Computed values

With evGW0@PBEsol, we obtain for ordered Rb₀.₂K₀.₈F in C2/m, No. 12 a computed band gap of 10.23 eV.